Simulation summary

When NaV₄O₈ [No. 82] is calculated with r2SCAN+U, the theoretical density is 4.10 g/cm3 and the energy relative to competing phases is 44 meV per atom.

When Bi₂FeTe₅ [No. 164] is calculated with r2SCAN+rVV10, the theoretical density is 7.34 g/cm3, the energy relative to competing phases is 93 meV per atom and the cohesive energy of the solid is 2.93 eV per atom.

We ran r2SCAN+rVV10 on HgNbSe₃ [No. 4] and found that its theoretical density is 6.74 g/cm3, its energy relative to competing phases is 54 meV per atom and its cohesive energy of the solid is 3.78 eV per atom.

When Yb₂MoN₄ [No. 62] is calculated with r2SCAN meta-GGA, the theoretical density is 8.07 g/cm3, the energy relative to competing phases is -52 meV per atom and the cohesive energy of the solid is 5.29 eV per atom.

When CuPt₂ScO₆ [No. 2] is calculated with r2SCAN meta-GGA, the theoretical density is 8.75 g/cm3, the energy relative to competing phases is 133 meV per atom, the cohesive energy of the solid is 4.99 eV per atom and the density of states at the Fermi level is 0.14 per eV per atom.

When BiScIrO₆ [No. 18] is calculated with r2SCAN+rVV10, the theoretical density is 7.87 g/cm3, the energy relative to competing phases is 8 meV per atom, the cohesive energy of the solid is 5.31 eV per atom and the density of states at the Fermi level is 0.05 per eV per atom.

When Nb₂V₄O₉ [No. 144] is calculated with r2SCAN meta-GGA, the theoretical density is 5.51 g/cm3, the energy relative to competing phases is 65 meV per atom and the cohesive energy of the solid is 6.40 eV per atom.

When Ba₄CuN₃ [No. 14] is calculated with r2SCAN meta-GGA, the theoretical density is 5.42 g/cm3, the energy relative to competing phases is 63 meV per atom and the cohesive energy of the solid is 3.82 eV per atom.